First-principles data

Nb on Zr's site next to interstitial O in monoclinic ZrO2 (space group P21/c) (charge -2, spin 1/2, about C1 symmetry, nucleus: Nb with 8 O at 2.04 to 2.39 Å, part of the defect and with the most spin) was studied in PBEsol on HSE06 geometries (remark: transition-metal guests' couplings missed their lab check; the orbital term is left out, and may be large), where its dipolar ⁹³Nb hyperfine coupling T (A∥ = A<sub>iso</sub> + 2T) equals 87.3 MHz.